We ran MACE-MPA-0 (machine-learned potential) on ordered Ta$_{0.75}$Nb$_{0.25}$Ru [No. 139] and found that its mean atomic volume is 16.0 Å3/atom.

When NaLiCaMgBr$_6$ [No. 146] is calculated with r²SCAN, the mean atomic volume is 27.5 Å3/atom.